Calculated properties

According to HISS, a nitrogen-for-oxygen substitution (NO) (site 2 of 5) in TaTi<sub>5</sub>O<sub>12</sub> (C2/m, #12) (on 1 of 24 sublattice sites) has a D(E) averaged from about 0.4 eV below to about 0.4 eV above E<sub>F</sub> of 0.171 states/eV per atom. According to SCAN+rVV10, Ba<sub>2</sub>Mg<sub>6</sub>SiGe<sub>2</sub> (Amm2, #38) has a D(E) averaged from about 0.4 eV below to about 0.4 eV above E<sub>F</sub> of 0.353 states/eV per atom. According to optB88-vdW, a palladium-for-platinum substitution (PdPt) (next to 5 Al and 7 Pt) in Pt<sub>5</sub>Al<sub>3</sub> (Pbam, #55) (on 1 of 20 sublattice sites) has a D(E) averaged from about 0.4 eV below to about 0.4 eV above E<sub>F</sub> of 0.290 states/eV per atom. According to PBEsol, neutral interstitial palladium (Pd<sub>i</sub>) in PdZrF<sub>6</sub> (R-3, #148) (32 atoms/cell) has a D(E) averaged from about 0.4 eV below to about 0.4 eV above E<sub>F</sub> of 0.576 states/eV per atom. According to PBEsol, a titanium-for-iron substitution (TiFe) (next to 4 Fe and 4 Ga) in D03 Fe<sub>3</sub>Ga (on 1 of 24 sublattice sites) has a D(E) averaged from about 0.4 eV below to about 0.4 eV above E<sub>F</sub> of 0.990 states/eV per atom, a spin polarisation in the vicinity of the Fermi level of -22.13 %, a total spin magnetic moment of the cell of 43.3 μB and a maximum site-projected spin moment of 2.377 μB. At the HSE06 level, Sn substituting for As in Sc10Sb3As3 (P-62m) (1 in 6) shows a D(E) averaged from about 0.4 eV below to about 0.4 eV above E<sub>F</sub> of 0.583 states/eV per atom. At the r2SCAN+D3(BJ)-ATM level, the neutral sulfur vacancy (VS) (site 2 of 5) in Ta<sub>2</sub>W<sub>3</sub>S<sub>5</sub>Se<sub>5</sub> (Cm, #8) (30 atoms/cell) shows a D(E) averaged from about 0.4 eV below to about 0.4 eV above E<sub>F</sub> of 0.292 states/eV per atom. At the HSE06 level, the neutral copper vacancy (VCu) in RuCo<sub>2</sub>CuAl<sub>4</sub> (R-3m, #166) (32 atoms/cell) shows a D(E) averaged from about 0.4 eV below to about 0.4 eV above E<sub>F</sub> of 0.377 states/eV per atom.